Simulation summary

1. asymmetric 90° grain boundary (-2 -2 1)/(1 2 -2) in C49 ZrSi2: r2SCAN (remark: nearly the same lattice carries on across it, as at a twin) radius of the largest interstitial hole, to the nearest nucleus 2.14 Å
2. amorphous Al2O3 with 7.2 OH per 100 Å² of surface, reaction C3H9OSi* + H2 → C3H10OSi + H* at a full inhibitor layer of (diethylamino)trimethylsilane (bound by SiMe3(NEt2) + H* → SiC3H9* + C4H11N; 2.7 per nm²), simulation cell cross-section 1.11 nm²: r2SCAN+rVV10 (remark: this method missed its lab check on layers' densities and losses; one patch of a glass that a learned potential made; the slab has a lower form) activation barrier (from the adsorbed state) 1.63 eV, transition-state energy (relative to the separated reactants) 1.57 eV, reaction energy (from the separated reactants to the adsorbed products) 0.97 eV, reaction energy (from the separated reactants to the separated products) 2.24 eV, desorption energy of the gaseous product 1.27 eV
3. CNCO* → CN* + CO* on Ru(10-15): optB88-vdW//rev-vdW-DF2 (remark: the same calculation in rev-vdW-DF2 missed its lab check; no saddle was found on the path) energy of the proposed path's top above the adsorbed reactant 0.00 eV
4. the gas-phase dissociative electron attachment e⁻ + MoCl5(OH) → MoCl4(OH)⁻ + Cl: r2SCAN-D4//ωB97X-D3(BJ) (remark: not checked against measurements) thermochemical threshold energy at 0 K -2.05 eV
5. gas-phase dissociation PdCp(OH)⁻ → PdCp⁻ (rearranged) + OH: ωB97M-V//ωB97X-D3(BJ) (remark: not checked against measurements) dissociation energy at 0 K 3.20 eV
6. β-Ga2O3 (C2/m), Fe on Ga's site, charge +1, spin 2, on the Ga site with 6 O at a mean 2.00 Å, about C1 symmetry, nucleus: O with 3 Ga at 1.90 to 2.18 Å and 1 Fe at 1.91 Å, 1.91 Å from the atom with the most spin: HSE06 (remark: the ground state is unsure) isotropic ¹⁷O hyperfine coupling a -4.73 MHz, axial ¹⁷O hyperfine coupling b (A∥ = a + 2b) 2.72 MHz, quadrupole coupling eQVzz/h of ¹⁷O -3.94 MHz, field-gradient asymmetry η 0.86, net spin on the atom (in its Voronoi cell) -0.035 electrons, net s spin on the atom (in its PAW sphere) 0.001 electrons
7. Si3N4, struck Si lattice atom, β-Si3N4 lattice, 182 atoms, T = 0 K, one run, 56.3 eV primary knock-on atom with 4 bonds to N, launched along [-0.11 -0.13 0.24 1] at 23° to the vector to a bonded neighbour, aimed to miss the N atom 1.6 Å ahead by 0.7 Å: r2SCAN molecular dynamics kinetic energy of the struck atom (at 36.29 fs) 1.72 eV, kinetic energy of the struck atom (at 54.89 fs) 1.60 eV, kinetic energy of the struck atom (at 83.69 fs) 4.22 eV, kinetic energy of the struck atom (at 123.56 fs) 0.03 eV, kinetic energy of the struck atom (at 184.13 fs) 0.17 eV, kinetic energy of the struck atom (at 275.3 fs) 0.05 eV
8. bare Ir(111), N atom (in NH2; bonded to 2 H, and to 2 Ir of the surface; one of 2 alike) of the adsorbed product of the step N2H4 → NH2* + NH2* (N2H4 dissociates at its N-N bond), coverage 0.98 per nm²: RPBE ΔSCF on r2SCAN+rVV10 geometries (remark: the product may have lower forms) core-level N 1s binding energy (from the Fermi level, calibrated to one measured line) 398.67 eV
9. a-InGaZnO4, reaction In-O + H2O → In-OH + H-O of one molecule with one In-O bond, for one 2.12 Å bond chosen for a low-energy transition state, attacked In bonded to 6 O, leaving O bonded to 1 Zn and 2 In at 116° and 138° to that bond: rev-vdW-DF2 on r2SCAN+rVV10 geometries (remark: the same calculation in r2SCAN+rVV10 missed its lab check on reaction energies; a learned potential made the glass; other bonds change too; the search is unsure in glasses with a metal; the attacked bond doesn't fully break) reaction energy (from the free gas and the empty glass, negative if favourable) -0.20 eV
10. interstitial O in a non-crystalline In-Ga-Zn mixed oxide (In:Ga:Zn = 3:1:2 by moles of metal), peroxo site, q = 0 geometry: d(O–Zn) = 2.16 Å, d(O–In) = 2.21 and 2.40 Å, d(O′–In) = 2.12 and 2.25 Å: HISS (remark: a learned potential made the glass; not checked against measurements, and a related check on crystals missed; a single hole may be bound too weakly; one site in one model; includes a lasting rearrangement of the glass) transition level below conduction band (0/-1) 0.93 eV, transition level below conduction band (-1/-2) 1.77 eV, transition level above valence band (0/-1) 2.25 eV, transition level above valence band (-1/-2) 1.40 eV
11. Rh grown pseudomorphically on Cu(100): PBEsol (remark: the same calculation in r2SCAN+rVV10 missed its lab check on wetting; a stack has a lower form in a 2×2 cell) energy per atom to add monolayer 1 from the unstrained bulk metal (negative if it wets) 0.54 eV, energy per atom to add monolayer 2 from the unstrained bulk metal 0.21 eV, change in surface energy from the first monolayer, against the bulk metal 1.36 J/m², binding energy per atom of the first monolayer against free atoms (positive if bound) 6.14 eV, energy per atom to bury the first monolayer under the substrate's top layer -0.18 eV
12. SOCl2 adsorbate on a hydroxylated monoclinic HfO2(-111) surface with terminal and bridging OH coverages of 2.3 and 2.3 per nm², respectively, molecular adsorption, coverage 0.76 nm⁻²: ωB97M-V//r2SCAN+rVV10 (remark: not checked against measurements; partly dissociated, with a bond stretched by over 18%; at best metastable, as a reacted form is lower in r2SCAN+rVV10) adsorption energy (negative if bound) -1.46 eV
13. gaseous GaClBr, name: bromochlorogallium: binary-encounter-Bethe (BEB) theory on Hartree-Fock orbitals with an ωB97M-V threshold (remark: not checked against measurements) electron-impact ionization rate coefficient (Maxwellian electrons, kT = 2 eV) 2.9e-16 m³/s, electron-impact ionization rate coefficient (Maxwellian electrons, kT = 3 eV) 2.4e-15 m³/s, electron-impact ionization rate coefficient (Maxwellian electrons, kT = 5 eV) 1.5e-14 m³/s, electron-impact ionization rate coefficient (Maxwellian electrons, kT = 10 eV) 7.6e-14 m³/s
14. aqueous cleavage of the Si-O bond of Si(CH2Cl)(OH)2-OSiH3 (a cluster model of a low-k film or a silane's monolayer) by water, +3 explicit H2O, pure H2O, associative: LC-ωPBE-D3(BJ)/SMD//B3LYP-D4 (remark: this method missed its lab check; in ωB97M-V/SMD it lies below a neighboring minimum, so is no barrier from that side) Gibbs energy of the first transition state relative to the separated reactants (Si-O forms and 2 H transfers, 25 °C) 88.2 kJ/mol, Gibbs energy of the second transition state relative to the separated reactants (H transfer, 25 °C) 82.7 kJ/mol, Gibbs energy of the third transition state relative to the separated reactants (Si-O breaks, 25 °C) 83.4 kJ/mol
15. amorphous SiO2 with 4.1 OH per nm², reaction [C4H12NSi]* + Ru(PhEt)(Et-chd) → [C4H12NSi]Ru(PhEt)* + Et-chd (Ru(PhEt)(Et-chd) = (1-ethyl-1,4-cyclohexadiene)(ethylbenzene)ruthenium) at a full inhibitor layer of bis(dimethylamino)dimethylsilane (bound by SiMe2(NMe2)2 + H* → SiC4H12N* + C2H7N; 2.1 per nm²), 1.45 nm² cell, gas at 10 Pa: transition-state theory on r2SCAN+rVV10 (remark: not checked against measurements; a spectator ligand has slipped on or left its metal; from a constrained structure, not a true saddle; one patch of a glass that a learned potential made; the slab has a lower form; the true top may be higher; with estimated vibrations) log10 of the prefactor of the reaction from the adsorbed state in s⁻¹ (250 °C) 13.0, log10 of the rate constant of the reaction from the adsorbed state in s⁻¹ (250 °C) -21.1
16. wurtzite AlN with Zn on 8.33% of the cation sites and O on 8.33% of the anion sites, stress-free, Al44Zn4N44O4 SQS supercell, one configuration: r2SCAN static permittivity perpendicular to c (at fixed strain) 7.94, static permittivity along c (at fixed strain) 9.31
17. extra In atom in organosilicate low-k glass (SiCOH) with one methyl group bonded to each Si, q = +1 e, averaged over the simulation cells: HSE06 on r2SCAN geometries (remark: not checked against measurements; the glass is a bond-switching model) barrier to migrate 10 Å from its lowest site 0.85 eV
18. AlN (0001) face bearing NH3 on one in four first-layer Al atoms and NH2 on all the others, once F has displaced 3.0 NH2/nm², reaction NH2(surface) + 1/2 F2(g) → F(surface) + 1/2 N2(g) + H2(g), 1.00 nm^2 surface supercell: r2SCAN+rVV10 (remark: not checked against measurements; the polar slab has an unscreened field) mean reaction energy (from zero up to this coverage) -3.45 eV
19. polar orthorhombic (Pca21) ZrO2 with Sc on 6.25% of the cation sites and compensating vacancies on 1.56% of the O sites, (111) film at -3% biaxial strain, one quasi-random Zr30Sc2O63 cell, single domain, axis 1 the long one and 3 along the polarization as counted from fluorite: PBEsol (remark: not checked against measurements) piezoelectric constant d33,f of a clamped film (along its normal) -4.24 pm/V
20. Si, nitrogen-vacancy complex, ground-state configuration along the migration path: PBEsol (remark: the same calculation in r2SCAN missed its lab check) relaxation volume (charge 0) -37.0 Å³
21. wurtzite ZnO (P63mc), Be on Zn's site, neutral, averaged over directions: HSE06 (partly with r2SCAN force constants) + T-matrix and Boltzmann transport (remark: the same calculation in r2SCAN missed its lab check) lattice thermal conductivity at 300 K (1e17 defects/cm³) 54.1 W/(m K), lattice thermal conductivity at 300 K (1e18 defects/cm³) 54.0 W/(m K), lattice thermal conductivity at 300 K (1e19 defects/cm³) 52.8 W/(m K), lattice thermal conductivity at 300 K (1e20 defects/cm³) 44.3 W/(m K), lattice thermal conductivity at 300 K (1e21 defects/cm³) 21.5 W/(m K)
22. the gas-phase dissociative ionization e⁻ + V(O)Me → VMe⁺ + O + 2 e⁻: B2GP-PLYP-D3(BJ)//ωB97X-D3(BJ) (remark: not checked against measurements; a structure keeps a stray imaginary mode) thermochemical threshold energy at 0 K 13.25 eV
23. gas-phase dissociation ZnH(iPr) → Zn(iPr) + H: r2SCAN-D4//ωB97X-D3(BJ) (remark: not checked against measurements) bond dissociation energy at 0 K 3.14 eV
24. short-circuited Cu(111)/Hf0.5Zr0.5O2(001)/Cu(111) capacitor with a polar Pca2_1 film, monodomain ordered-alloy ferroelectric 8 cation layers thick, fcc Cu constrained to its in-plane lattice, abrupt interfaces, polarization with respect to Fm-3m fluorite: PBEsol with a finer k-mesh on r2SCAN+rVV10 geometries (remark: the same calculation in HSE06 missed its lab check) electron barrier (interface that the polarization points away from) 1.75 eV, electron barrier (interface that the polarization points toward) 2.18 eV, hole barrier (interface that the polarization points away from) 2.30 eV, hole barrier (interface that the polarization points toward) 1.88 eV